Simulation summary

HSE06 run on ordered Hf0.5Zr0.5O2 in Pc, interstitial Fe (Fe(i)) diffusion, an ordered alloy, path: the lowest for long-range travel along one line, charge +3 (remark: a change of spin could lower the barrier; a rival form or path lies close; the supercell may bias an open shell's anisotropy; not checked against measurements) finished: strain derivative of the migration barrier for biaxial strain in the (001) plane (tensile positive) = 66 meV/%, strain sensitivity of the diffusion (migration) barrier, ∂Em/∂ε, uniaxial stress along [100], tension positive = 57 meV/%